First-principles data

DFT (r2SCAN) run on CoSi2 [Fm-3m], freestanding 1.23 nm (111) film, 12 atomic layers, both faces Si-terminated and cut 0.77 Å above the next Co layer, with 8.2 H atoms/nm² adsorbed in an ordered layer on the top face finished: relaxed interlayer spacing (layers 1 and 2 from the top) = 0.466 Å, relaxed interlayer spacing (layers 2 and 3 from the top) = 0.892 Å, relaxed interlayer spacing (layers 3 and 4 from the top) = 1.504 Å
DFT (PBEsol) run on CaRhIn4 [Pmma], r2SCAN structure, axes b < c < a finished: ballistic conductance per area (across the (111) plane) = 0.296 ×10¹⁵ S/m²
LAK + Landauer transport run on fcc Cu(111) / L12 Al3Li(111) junction, listed from the bottom up, matched at 19:4 surface cells, strained by up to 1.3%, each crystal's close-packed rows turned from the last one's by 23° (remark: the same calculation in r2SCAN missed its lab check on sharp joins of pure metals; an idealized interface; a layer is distorted or partly rebuilt) finished: specific resistance = 0.504 fΩ m², mean electron reflection probability (incident from the lower Cu) = 39.8 %, mean electron reflection probability (incident from the upper Al3Li) = 27.2 %, Landauer conductance per area = 0.6651 ×10¹⁵ S/m²
ωB97M-V//ωB97X-D3(BJ) run on gaseous InHF, name: fluorohydridoindium finished: In 5p share of the extra electron's orbital in the relaxed anion = 38 %, In 5s share of the extra electron's orbital in the relaxed anion = 30 %, H 1s share of the extra electron's orbital in the relaxed anion = 23 %, F 2p share of the extra electron's orbital in the relaxed anion = 5 %, root-mean-square radius of the extra electron's orbital in the relaxed anion = 2.1 Å
LAK on r²SCAN geometries run on ZnO:Ta (P63mc, [Ta] = 1.2×10²¹ cm⁻³, 2.78% of Zn sites), periodic array of neutral dopants, at the undoped r2SCAN lattice, site symmetry 3m, no spin-orbit coupling (remark: not checked against measurements; its carriers are neither clearly free nor bound; the conduction band edge is ill-defined) finished: shift on doping of the lowest level into which the conduction band edge splits = -0.607 eV, spectral weight of the lowest level into which the conduction band edge splits = 51 %, shift on doping of the second-lowest level into which the conduction band edge splits = 0.831 eV, spectral weight of the second-lowest level into which the conduction band edge splits = 43 %
hybrid DFT (HSE06) run on 4H-SiC [P63mc], Co on Si's site, on the hexagonal site of Si, net spin 0 μB at charge +1 and 1 μB at charge 0 (remark: a lower electronic state was found; from an extrapolated curve; such barriers missed their lab check, and real ones can be far lower) finished: classical capture barrier from the configuration-coordinate curves (electron capture at charge +1) = 2.20 eV
LAK on r²SCAN geometries run on reduced-density amorphous InGaZnO4 (ρ = 5.53 g cm⁻³), Zn atom (with a share of the trapped electrons; neighbours O at 2.03, 2.05 and 2.09 Å; nearest metal In at 2.57 Å; 2.01 Å from the defect) at an O vacancy holding one H (charge -1; as H on metal; the missing O was bonded to 3 In and 1 Zn; nearest metals In at 1.7 Å, Zn at 2.0 Å, In at 2.5 Å, In at 2.7 Å and In at 2.8 Å) (remark: such values missed their lab check; a learned potential made the glass; it may ionize in a larger cell; metals trap two of the electrons, and in HSE06 such forms are almost never as stable as charge +1) finished: quadrupole coupling C_Q of ⁶⁷Zn = 18.2 MHz, field-gradient asymmetry η = 0.56
hybrid DFT (HSE06) run on rutile TiO2 [P4_2/mnm], Pd substituting for Ti (Pd_Ti) (remark: a further charge may be stable; a charge may not be stable; a lower state may be missing) finished: lowest stable charge = -4 e
HSE06 on r²SCAN geometries run on In-Ga-Zn oxide (amorphous, 2:1:1 metal atomic ratio), In atom (bonded to 4 O; to 6 O without the defect; 3.35 Å from the defect) at interstitial H (charge -1; as a hydroxyl; nearest metals Zn at 2.5 Å, Zn at 2.6 Å, In at 2.6 Å, In at 2.8 Å and Ga at 2.8 Å) (remark: such values missed their lab check, which had only other elements; a learned potential made the glass; metals trap two of the electrons, and in HSE06 such forms are almost never as stable as charge +1; includes a lasting rearrangement of the glass) finished: quadrupole coupling C_Q of ¹¹⁵In = -150 MHz
DFT (PBEsol) run on Zn in fcc Rh at the Σ = 11 symmetric tilt boundary, GB plane (113), rotation axis [1-10], one solute atom per 0.84 nm² (remark: only its sign in r2SCAN was checked against measurements) finished: Rice-Wang change in the work of separation per solute atom (negative if embrittling) (solute left where the cleavage finds it) = -0.67 eV
scalar-relativistic PBE0 run on pair of neutral H and Nb atoms in vacuum, lowest electronic state found, head-on collision, by centre-of-mass energy (remark: not checked against measurements) finished: distance of closest approach (at 1 eV) = 1.210 Å, distance of closest approach (at 3 eV) = 1.123 Å, distance of closest approach (at 10 eV) = 0.949 Å, distance of closest approach (at 30 eV) = 0.742 Å, distance of closest approach (at 100 eV) = 0.519 Å, distance of closest approach (at 300 eV) = 0.3343 Å
HSE06 ΔSCF on r²SCAN+rVV10 geometries run on amorphous SiO2 with 4.1 Si-CH3 groups/nm², Cl atom (bonded to Si of the surface) of reacted atomic Cl (bonded to the surface, from which CH3 came loose), coverage 0.69 per nm² (remark: its lab check passed, but had no case like this; one small patch, and a learned potential made the glass; other products may be lower) finished: core-level Cl 2p3/2 binding energy (from the vacuum level of the adsorbate-free surface, calibrated to one measured line) = 204.95 eV
transition-state theory on r²SCAN+rVV10 run on amorphous Si4O5N2, reaction Si-O + HF → Si-F + H-O of one molecule with one Si-O bond, at one 1.61 Å bond picked as typical, with the attacked Si bonded to 2 O and 2 N, and the leaving O to 2 Si at an angle of 167° to the bond (remark: not checked against measurements; a learned potential made the glass; other bonds change too; a higher saddle may lie on the way; no tunnelling or back reaction) finished: log10 of the prefactor in s⁻¹ (including the zero-point term, 900 °C) = 12.4
hybrid DFT (HSE06) run on baddeleyite-type HfO2, N–N complex (N_O–N_O), charge -1, spin 1/2, on the O site with 4 Hf at a mean 2.20 Å and the O site with 4 Hf at a mean 2.20 Å, about Ci symmetry, nucleus: O with 3 Hf at 2.04 to 2.12 Å, 4.29 Å from the atom with the most spin, mean of 2 alike (remark: this charge is never the stable one) finished: principal ¹⁷O hyperfine value (smallest in size) = -1.25 MHz, principal ¹⁷O hyperfine value (middle in size) = -1.33 MHz, principal ¹⁷O hyperfine value (largest in size) = -3.57 MHz, core-polarization part of the isotropic ¹⁷O hyperfine coupling = 0.53 MHz
scalar-relativistic CCSD(T) run on an isolated pair of neutral Ru and Os atoms, lowest electronic state found, head-on collision, by centre-of-mass energy (remark: not checked against measurements; lacks spin-orbit coupling, which matters here) finished: distance of closest approach (at 1 eV) = 1.709 Å, distance of closest approach (at 3 eV) = 1.657 Å, distance of closest approach (at 10 eV) = 1.541 Å, distance of closest approach (at 30 eV) = 1.381 Å, distance of closest approach (at 100 eV) = 1.166 Å
CCSD(T)//ωB97X-D3(BJ) run on gas-phase dissociation MePO3H2 → CH3P(O)OH + OH, parent molecule: methylphosphonic acid (remark: not checked against measurements) finished: bond dissociation energy at 0 K = 5.15 eV
transition-state theory on rev-vdW-DF2//r²SCAN+rVV10 run on adsorbate-free Si(001)-(2×1), reaction Si2H6(g) → SiH3* + SiH3* (dissociative adsorption; the two halves go to the two atoms of one dimer) at whichever two nearby dimer atoms give the lowest path (bare Si and bare Si), 2.36 nm² cell (remark: r2SCAN+rVV10 missed its lab check on barriers; a lower path may exist) finished: log10 of the rate of crossing the barrier in s⁻¹ (from the gas at 1 Torr, per free site, 400 °C) = 1.1, log10 of the rate of crossing the barrier in s⁻¹ (from the gas at 1 Torr, per free site, 600 °C) = 1.4, log10 of the rate of crossing the barrier in s⁻¹ (from the gas at 1 Torr, per free site, 800 °C) = 1.6, log10 of the rate of crossing the barrier in s⁻¹ (from the gas at 1 Torr, per free site, 1000 °C) = 1.7, log10 of the rate constant of crossing the barrier in s⁻¹ (from the adsorbed state, 400 °C) = 7.6, log10 of the rate constant of crossing the barrier in s⁻¹ (from the adsorbed state, 600 °C) = 8.7
optB88-vdW//rev-vdW-DF2 run on reaction Ru(acac)2(CO)2* + O* → Ru(acac)2(CO)* + CO2* on Ru(10-15), acac: acetylacetonate (remark: the same calculation in rev-vdW-DF2 missed its lab check; only an estimate, as no saddle converged) finished: activation barrier from the separately adsorbed reactants = 1.57 eV
PBE0-D3(BJ)//ωB97X-D3(BJ) run on gas-phase dissociative electron attachment e⁻ + Cu(NH2)(acac) → Cu(acac) + NH2⁻, acac: acetylacetonato (remark: not checked against measurements; the double hybrid and the other functionals disagree) finished: thermochemical threshold energy at 0 K = 1.94 eV
rev-vdW-DF2 run on the reaction RhH(PF3)4* → RhH(PF3)3* + PF3* on Si-terminated MnP-type RhSi(011) (axes b < a < c) precovered with 5.1 I per nm², 1.58 nm² cell (remark: the layer rearranges into a higher form than its reference, and a lower one may exist; the search may have missed a lower arrangement of the layer) finished: Rh-P distance in the transition state (breaking bond) = 3.17 Å, magnitude of the transition state's imaginary frequency (rigid slab) = 56 cm-1, net Bader charge on the adsorbate in the transition state = -0.18 e, zero-point correction to the forward barrier = -0.07 eV
PBEsol + Landauer transport run on bcc Mo Σ5 (210)[001] symmetrical tilt grain boundary containing Ag, substituting for Mo, 1.13 solute atoms per nm² (remark: the same calculation in r2SCAN missed its lab check on pure metals' clean boundaries; may not be converged) finished: specific resistance added to the clean boundary's = 0.043 fΩ m², specific resistance = 0.951 fΩ m², mean electron reflection probability = 54.3 %, Landauer conductance per area = 0.5718 ×10¹⁵ S/m²
HSE06 on r²SCAN geometries run on ZnO (P63mc) with I on 6.25% of the O sites (2.6×10²¹ cm⁻³), periodic array of neutral dopants, at the undoped r2SCAN lattice, no spin-orbit coupling (remark: not checked against measurements; the valence band edge is ill-defined) finished: calculated mean energy of the I p level in the gap (above the valence band edge) = 0.13 eV, calculated bottom of the I p level in the gap (above the valence band edge) = 0.06 eV, calculated top of the I p level in the gap (above the valence band edge) = 0.32 eV, filling of the I p level in the gap = 100 %, share on I of the I p level in the gap = 33 %
PBE0-D3(BJ) run on gas-phase reaction GaBr3(NH3) → GaBr3 + NH3 (remark: this method missed its lab check) finished: bond dissociation enthalpy at 298 K = 119.3 kJ/mol, reaction entropy at 298 K and 1 bar = 134 J/(mol K)
DFT (r2SCAN) run on an O vacancy with added NH near the interface of amorphous HfO2 on amorphous In2O3, 0.0 Å into the amorphous HfO2 from interface 1 (remark: one site in one model; the passivant doesn't stay bonded at the defect; its depth differs with its charge; this method missed its lab check) finished: O-H bond length (charge state +4) = 0.976 Å, harmonic O-H stretch wavenumber (charge state +4) = 3520 cm-1, anharmonic O-H stretch wavenumber (charge state +4) = 3294 cm-1, harmonic O-D stretch wavenumber (charge state +4) = 2563 cm-1, anharmonic O-D stretch wavenumber (charge state +4) = 2443 cm-1